Simulation summary

When holes in β-PbO (space group Pbcm) is calculated with HSE06 with spin–orbit coupling, the highest power factor over relaxation time (300 K) is 19 ×10¹⁰ W/(m K² s), the highest power factor over relaxation time (600 K) is 40 ×10¹⁰ W/(m K² s) and the highest power factor over relaxation time (900 K) is 55 ×10¹⁰ W/(m K² s).
When mobile holes (h⁺) in MgPSe2S (space group C2/m) is calculated with HSE06 with spin–orbit coupling, the highest power factor over relaxation time (300 K) is 11 ×10¹⁰ W/(m K² s), the highest power factor over relaxation time (600 K) is 21 ×10¹⁰ W/(m K² s) and the highest power factor over relaxation time (900 K) is 27 ×10¹⁰ W/(m K² s).